First-principles data

formula & system & theory & remark & result \\
\hline
oxygen adatom on ruthenium (0001) & - & RPBE & not checked against measurements & adsorption energy from the free atom (negative if bound) -5.508 eV \\
perovskite SrTiO3 with 1 Sr replaced by La and 1 Ti by Al in a supercell of 4 formula units & lowest arrangement found, (111) film clamped to the lattice of SrRuO3, space group P1, pseudocubic axes a ≤ b ≤ c, single domain at 0 K and fixed strain & DFT (LDA) & the same calculation in r2SCAN+rVV10 missed its lab check; functionals disagree on how polar it is; for one orientation of the dopants; the cell is polar, so this may be a frozen ferroelectric's response; omits the quantum motion that keeps real SrTiO3 non-polar & mean static permittivity 114; static permittivity normal to the film 107; static permittivity along a 102; static permittivity along b 179; static permittivity along c 61.1 \\